r2SCAN+rVV10, from the optical spectrum run on Cu2TeI (space group P4mm, no. 99) finished: Drude plasma energy ħω_p = 3.31 eV
r2SCAN+D4, from the optical spectrum run on Zr2Se3 (space group Immm, no. 71) finished: Drude plasma energy ħω_p = 4.46 eV
r2SCAN, from the optical spectrum run on MgCu2Al (space group P6_3/mmc, no. 194) finished: Drude plasma energy ħω_p = 7.31 eV
r2SCAN, from the optical spectrum run on Li2ZnAl2 (space group R-3m, no. 166) finished: Drude plasma energy ħω_p = 5.86 eV
r2SCAN+rVV10, from the optical spectrum run on yttrium hypocarbide (space group Fd-3m, no. 227) finished: Drude plasma energy ħω_p = 2.15 eV
r2SCAN+rVV10, from the optical spectrum run on BiNbSe2 (space group P-6m2, no. 187) finished: Drude plasma energy ħω_p = 4.83 eV
r2SCAN, from the optical spectrum run on Ba2CuHg (space group Fm-3m, no. 225) finished: Drude plasma energy ħω_p = 4.65 eV
r2SCAN+rVV10, from the optical spectrum run on KZr2Te3 (space group P-6m2) finished: Drude plasma energy ħω_p = 2.10 eV
r2SCAN, from the optical spectrum run on MgHgPb (space group I4mm, no. 107) finished: Drude plasma energy ħω_p = 6.37 eV
r2SCAN+rVV10, from the optical spectrum run on K2BaCu3As3 (space group R-3c, no. 167) finished: Drude plasma energy ħω_p = 3.82 eV
r2SCAN, from the optical spectrum run on Ra3Au (space group Immm), wavelength: 633, thickness: 10 finished: Drude plasma energy ħω_p = 2.40 eV
r2SCAN+rVV10, from the optical spectrum run on cupric selenide (space group Pmmn, no. 59) finished: Drude plasma energy ħω_p = 5.19 eV
r2SCAN, from the optical spectrum run on TaMoS4 (space group P3m1, no. 156) finished: Drude plasma energy ħω_p = 3.31 eV
PBEsol, from the optical spectrum run on YScSe2 (space group P-3m1, no. 164), wavelength: 633, thickness: 10 finished: Drude plasma energy ħω_p = 3.66 eV
PBEsol, from the optical spectrum run on Li2AuAl3 (space group P3m1, no. 156), wavelength: 300, thickness: 10 finished: Drude plasma energy ħω_p = 5.53 eV
PBEsol, from the optical spectrum run on V2IrB2 (space group P4/mbm, no. 127), wavelength: 633, thickness: 10 finished: Drude plasma energy ħω_p = 3.54 eV
PBEsol, from the optical spectrum run on Y6NiCu5Si6 (space group P-62m), wavelength: 633, thickness: 10 finished: Drude plasma energy ħω_p = 2.71 eV
r2SCAN, from the optical spectrum run on CsSe (space group P6_3/m, no. 176) finished: Drude plasma energy ħω_p = 2.12 eV
r2SCAN+rVV10, from the optical spectrum run on NaCaTa2O6 (space group Cmmm, no. 65) finished: Drude plasma energy ħω_p = 3.88 eV
r2SCAN, from the optical spectrum run on IrPdB (space group Fdd2) finished: Drude plasma energy ħω_p = 3.34 eV
PBEsol, from the optical spectrum run on Mg2In (space group I4_1/amd, no. 141), wavelength: 300, thickness: 10 finished: Drude plasma energy ħω_p = 6.77 eV
r2SCAN+rVV10, from the optical spectrum run on NaInTa2S4 (space group R-3m) finished: Drude plasma energy ħω_p = 2.90 eV
r2SCAN+rVV10, from the optical spectrum run on CaIn2Te (space group I4/mmm, no. 139) finished: Drude plasma energy ħω_p = 5.96 eV
r2SCAN+rVV10, from the optical spectrum run on BaGe2F (space group P4/nmm) finished: Drude plasma energy ħω_p = 4.96 eV